Calculated properties

Task: estimate the PET-OMAD-S (machine-learned potential) result for SrWO4 (P2/c, No. 13).
Answer: isotropic shear modulus μ (Hill approximation) 39.21 GPa, E_Hill 101.9 GPa, Poisson's ratio from the Hill-averaged bulk and shear moduli 0.299, speed of sound (longitudinal, polycrystalline) 4.503 km s⁻¹, S-wave velocity of the polycrystalline material 2.411 km s⁻¹ and θ_D from elastic constants 334.5 K

Q: What does LDA give for MnSn (P213, No. 198) (using the MnGe cell parameters)?
A: The magnetic moment is 1.0 μB/atom.

Q: What does r2SCAN give for Ca2ThTe3S (Amm2)?
A: The cell volume per atom is 35 Å³/atom.

Task: estimate the PBEsol result for Pb3Sn2Se2Te3 (R3m, No. 160).
Answer: C44 48.01 GPa, Poisson's ratio from the Hill-averaged bulk and shear moduli 0.250, speed of sound (longitudinal, polycrystalline) 3.392 km s⁻¹, S-wave velocity of the polycrystalline material 1.958 km s⁻¹ and θ_D from elastic constants 207.3 K

Q: What does DD-r2SCANH give for HgSnF6 (R-3, No. 148) (using the HgPbF6 cell parameters)?
A: The calculated band gap is 7.4 eV.

Q: What does PBEsol give for MgBe2Se2S (Cc, No. 9)?
A: The speed of sound (longitudinal, polycrystalline) is 5.824 km s⁻¹, the S-wave velocity of the polycrystalline material is 3.169 km s⁻¹ and the θ_D from elastic constants is 397.3 K.

Q: What does GFN1-xTB (tight binding) give for Ga3AlN4 (I-42m) (-4.5% uniaxial strain along [001], other dimensions held)?
A: The lowest zone-center optical phonon frequency (negative if imaginary) is 126.2 cm^-1.

Task: estimate the r2SCAN result for LaCoAl5 (P4/mmm).
Answer: cell volume per atom 18 Å³/atom

Task: estimate the HSE06 result for Na2GeBr4 (Cmmm, No. 65).
Answer: calculated band gap 3.6 eV

Task: estimate the EAM (force field) result for Ti2PtPd (P4/mmm, No. 123).
Answer: C44 57.12 GPa, Poisson's ratio from the Hill-averaged bulk and shear moduli 0.397, speed of sound (longitudinal, polycrystalline) 4.332 km s⁻¹, S-wave velocity of the polycrystalline material 1.790 km s⁻¹ and θ_D from elastic constants 237.6 K

Task: estimate the HISS+SOC result for ordered Ba0.5Ca0.5NiSi (P4mm, No. 99).
Answer: electronic density of states near the Fermi level (within about 0.4 eV) 0.491 states/eV per atom

Q: What does r2SCAN give for Ba2SrMgZn2Se6 (C2/m) (remark: without LO-TO splitting)?
A: The ω_max(Γ) is 239 cm^-1.

Task: estimate the r2SCAN+rVV10 result for FeIr3 (P2/m, No. 10).
Answer: magnetic moment 0.0 μB/atom

Task: estimate the HSE06 result for Mg5ZnO6 (P-6m2, No. 187).
Answer: calculated band gap 4.4 eV

Q: What does r2SCANh+SOC give for Cd4Hg2Se4TeS (Cm, No. 8)?
A: The energy of mixing ΔE_mix (reference states: Cd2HgSe2Te and Cd2HgSe2S, both in space group Cm) is 3.350 meV per atom.

Task: estimate the WC result for Na3SeH (Pm-3m).
Answer: cell volume per atom 18 Å³/atom

Q: What does r2SCAN give for BeMg3Se4 (I-42m, No. 121) (using the BeMg3S4 cell parameters)?
A: The static dielectric constant κ is 6.

Q: What does HSE06 give for ordered In0.25Al0.75P0.75Sb0.25 (P3m1, No. 156) (using the InGa3P3Sb cell parameters)?
A: The calculated band gap is 1.1 eV.

Q: What does r2SCAN give for Y6Zn3AlGa2 (Immm, No. 71) (under uniaxial strain of +3.6% in the [001] direction, other dimensions fixed)?
A: The average nearest-neighbor distance ⟨d_NN⟩ is 3.087 Å, the shortest Zn nearest-neighbour distance is 3.076 Å and the maximum distance from Zn to its first-shell neighbors is 3.705 Å.

Task: estimate the r2SCAN result for Sc3Pd2Ni (P4/mmm) (-3% uniaxial strain along [110]).
Answer: electronic density of states near the Fermi level (within about 0.2 eV) 0.585 states/eV per atom and longitudinal stress in uniaxial tension (+) or compression (−) -3.572 GPa

Task: estimate the BLYP result for TaMo2N3 (Amm2, No. 38).
Answer: electronic density of states near the Fermi level (within about 0.2 eV) 0.505 states/eV per atom

Task: estimate the PBEsol+D3(BJ) result for ordered Cd0.5Hg0.5S0.75Te0.25 (Pc, No. 7).
Answer: average electron effective mass 0.05 m0

Q: What does PBEsol give for YCuP (P-62m, No. 189)?
A: The cell volume per atom is 17 Å³/atom.

Q: What does r2SCAN give for CsSn2F5 (I4/mmm)?
A: The formation energy from the elements is -2.5 eV per atom.